MoCr2Si6 in C222 / DFT-PBEsol / computed widest gap near the Fermi level: 0.206 eV / computed gap between filled and empty levels: 0.206 eV